Computed values

bilayer SnSe₂ stacked AbC AcB with one layer rotated in plane by 180° (out-of-plane pressure of 2 GPa, stacking labeled bottom to top, anions in uppercase) was studied in rev-vdW-DF2 with spin-orbit coupling (remark: not checked against measurements), where its mean electrostatic potential at the upper layer's atoms minus the lower's equals 52.6 mV.